Simulation summary

When Sc6Fe5Al7 (P63/mcm) is calculated with DFT (r2SCAN), the electrons per atom (filled shells, Sc 3d) is 1.8, the band centre from the Fermi level (filled shells, Sc 3d) is -1.62 eV, the electrons per atom (filled shells, Fe 3d) is 6.8, the band centre from the Fermi level (filled shells, Fe 3d) is -2.39 eV, the electrons per atom (filled shells, Al 3p) is 2.7 and the band centre from the Fermi level (filled shells, Al 3p) is -2.86 eV. We ran DFT (r2SCAN) on monoclinic Ti5VC4 (titanium vanadium carbide) (C2/m) and found that its states at the Fermi level is 0.67 per eV per atom. When rhombohedral intermetallic V4W (R-3m) is calculated with DFT (r2SCAN), the mean interband ε2 from 800 to 2500 nm is 32. When cubic intermetallic PdAg7 (Fm-3m) is calculated with DFT (r2SCAN), the electrons per atom (filled shells, Pd 4d) is 9.6, the band centre from the Fermi level (filled shells, Pd 4d) is -2.18 eV, the electrons per atom (filled shells, Ag 4d) is 9.9 and the band centre from the Fermi level (filled shells, Ag 4d) is -4.66 eV. When tetragonal intermetallic Ag9InGa2 (P4/mmm) is calculated with DFT (r2SCAN), the permittivity at 633 nm (ε1) is -22 and the permittivity at 633 nm (ε2) is 6.2. When tetragonal MgNi4As2 (magnesium nickel arsenide) (P42/mnm) is calculated with DFT (r2SCAN), the absorption of a small sphere in water (400 to 700 nm) is 19 μm²/μm³ and the absorption of a small sphere in water (700 to 1350 nm) is 5.7 μm²/μm³. When trigonal Sr3CrNb2O9 (strontium chromium niobium oxide) (P-3m1) is calculated with r2SCAN+U, the site moments (Cr) is 2.27 μB and the site moments (Nb) is -0.19 μB. We ran r2SCAN+U on triclinic CuCoV2O7 (copper cobalt vanadium oxide) (P1) and found that its energy above hull is 29 meV/atom and its density is 4.26 g/cm³. When orthorhombic intermetallic MoAl3 (Immm) is calculated with DFT (r2SCAN), the calculated band gap is 0.00 eV. Experiment gives MoAl3 (phase not stated) a band gap of 0 eV (metallic, no gap). When tetragonal Mn6AlGe (manganese aluminum germanide) (P4/mmm) is calculated with DFT (r2SCAN), the absorption of a small sphere in water (400 to 700 nm) is 14 μm²/μm³ and the absorption of a small sphere in water (700 to 1350 nm) is 5.3 μm²/μm³. We ran DFT (r2SCAN) on Y2ScZr3N6 (C2/m) and found that its daylight through a 10 nm film is 90 %, its width of hyperbolic range is 0.00 eV and its mean interband ε2 from 800 to 2500 nm is 3.6. We ran hybrid DFT (HSE06) on monoclinic La3SbPN (P21/m) and found that its calculated band gap is 0.09 eV. We ran r2SCAN+rVV10 on monoclinic niobium trisulfide (P21/c) and found that its electrons per atom (filled shells, Nb 4d) is 4.0, its band centre from the valence band top (filled shells, Nb 4d) is -3.41 eV, its electrons per atom (filled shells, S 3p) is 4.3 and its band centre from the valence band top (filled shells, S 3p) is -4.22 eV. We ran r2SCAN+U on monoclinic Zn2CrWO6 (zinc chromium tungsten oxide) (P21/c) and found that its bulk over shear modulus is 2.21, its longitudinal sound speed is 6.78 km/s, its transverse sound speed is 3.60 km/s, its mean sound speed is 4.03 km/s, its Debye temperature is 554 K and its minimum lattice thermal conductivity is 1.7 W/(m K). We ran DFT (r2SCAN) on orthorhombic silver selenide (Cmcm) and found that its nearest neighbours (Ag–Se) is 2.52 Å. When orthorhombic intermetallic Ti5Ta2Nb (Fmm2) is calculated with DFT (r2SCAN), the interband ε2 (3 eV) is 19 and the interband ε2 (5 eV) is 9.8. When monoclinic Ba2UPuS6 (barium uranium plutonium sulfide) (P21/c) is calculated with r2SCAN+rVV10, the magnetisation is 0.25 T. When orthorhombic cadmium titanate (Pnma) is calculated with DFT (r2SCAN), the electron density of states mass is 1.9 m_e, the effective density of conduction states at 300 K is 6.5e+19 per cm³, the distance to the next conduction band is 0.00 eV, the hole mass is 3.4 m_e, the hole density of states mass is 4.6 m_e and the effective density of valence states at 300 K is 2.5e+20 per cm³. We ran r2SCAN+rVV10 on monoclinic RaLaBr4 (radium lanthanum bromide) (C2/c) and found that its states at the Fermi level is 0.090 per eV per atom. When rhombohedral TlPr(SO4)2 (R-3) is calculated with DFT (r2SCAN), the formation energy is -2.01 eV/atom. When orthorhombic intermetallic YScAg4 (Cmmm) is calculated with DFT (r2SCAN), the electrons per atom (filled shells, Y 4d) is 2.4, the band centre from the Fermi level (filled shells, Y 4d) is -2.30 eV, the electrons per atom (filled shells, Sc 3d) is 1.8, the band centre from the Fermi level (filled shells, Sc 3d) is -1.82 eV, the electrons per atom (filled shells, Ag 4d) is 9.8 and the band centre from the Fermi level (filled shells, Ag 4d) is -5.21 eV. When cubic intermetallic TiZn7 (Fm-3m) is calculated with DFT (r2SCAN) (remark: metallic, and in good metals electrons carry most of the heat), the bulk over shear modulus is 2.83, the longitudinal sound speed is 4.46 km/s, the transverse sound speed is 2.19 km/s, the mean sound speed is 2.45 km/s, the Debye temperature is 299 K and the minimum lattice thermal conductivity is 0.82 W/(m K). When rhombohedral MnCo3Sb12 (manganese cobalt antimonide) (R-3) is calculated with hybrid DFT (HSE06), the calculated band gap is 0.00 eV. We ran DFT (r2SCAN) on tetragonal barium tantalum oxynitride (P4mm) and found that its energy above hull is 48 meV/atom, its cohesive energy is 6.70 eV/atom, its density is 8.48 g/cm³ and its formation energy with spin-orbit coupling is -2.608 eV/atom. When tetragonal intermetallic Pd5Bi4 (I4/m) is calculated with DFT (r2SCAN), the field gradient Vzz (Bi) is -28.3 ×10²¹ V/m², the field gradient's asymmetry (Bi) is 0.67, the quadrupole coupling size (Bi) is 289 MHz and the highest NQR line (Bi) is 46.4 MHz. We ran DFT (r2SCAN) on rhombohedral Sr3W2O9 (strontium tungsten oxide) (R-3c) and found that its nearest neighbours (W–O) is 1.81 Å and its nearest neighbours (Sr–O) is 2.69 Å. When monoclinic C6H6N2O8U (Pc) is calculated with hybrid DFT (HSE06), the calculated band gap is 4.03 eV. We ran DFT (r2SCAN) on Hf3ZrPt2 (P4mm) and found that its unscreened plasma energy of free electrons is 5.00 eV, its least unscreened plasma energy over polarisations is 4.51 eV, its lowest plasmon is 12.91 eV, its sunlight absorbed by an opaque piece is 40 %, its daylight through a 10 nm film is 19 % and its width of hyperbolic range is 0.00 eV. When trigonal Sc3NbSn2C2 (scandium niobium tin carbide) (P3m1) is calculated with DFT (r2SCAN), the permittivity at 633 nm (ε1) is 2.0 and the permittivity at 633 nm (ε2) is 21. When the 121Sb Mössbauer spectrum of Zr2InSb2 (P4/mbm) is calculated with DFT (r2SCAN), the isomer shift against InSb (Sb) is 0.96 mm/s, the quadrupole coupling (Sb) is -4.36 mm/s, the field gradient Vzz (Sb) is 9.94 ×10²¹ V/m² and the field gradient's asymmetry (Sb) is 0.13. We ran DFT (r2SCAN) on Pd2NiAl (I4/mmm) and found that its log moment slope with log volume is 3.50 and its hydrostatic bulk modulus is 183 GPa. We ran DFT (r2SCAN) on monoclinic ZrSi2O6 (C2/c) and found that its electron mass (at 3° from c) is 4.4 m_e, its electron mass (along b) is 9.7 m_e and its electron mass (at 3° from the normal to the bc plane) is 20 m_e.